Simulation summary

K<sub>5</sub>H<sub>4</sub>Cl (Immm, No. 71) by HSE => calculated min. direct gap 4.720 eV, G<sub>H</sub> 10.37 GPa, aggregate Young's modulus Y (VRH) 25.18 GPa, VRH Poisson's ratio 0.215, longitudinal sound speed in the polycrystalline material 4.297 km s⁻¹, polycrystalline transverse sound velocity 2.590 km s⁻¹
Mn<sub>3</sub>MoS<sub>8</sub> (R-3m, No. 166) by rVV10 (remark: doubtful) => elastic tensor component C<sub>13</sub> 15.81 GPa, elastic tensor component C<sub>33</sub> 47.55 GPa, elastic tensor component C<sub>44</sub> 6.03 GPa, ω<sub>max</sub>(Γ) of the simulation cell 352.3 cm-1, largest atomic spin magnetic moment 2.537 Bohr magnetons, VRH Poisson's ratio 0.291
RbTlGeCl<sub>5</sub>Br (Imm2, No. 44) by HSE => calculated density 3.904 g/cm3, average nearest-neighbor distance ⟨d<sub>NN</sub>⟩ 2.605 Å, lattice constant a 7.143 Å, unit-cell parameter b 7.227 Å, unit cell dimension c 10.21 Å, avg. distance from Rb to its 12 NNs 3.605 Å
In<sub>5</sub>N<sub>2</sub>As<sub>3</sub> (Imm2, No. 44) by PET-MAD-S 1.6 (machine-learned potential) => lowest Γ-point phonon frequency excluding acoustic modes (imaginary reported as negative) 50.93 cm-1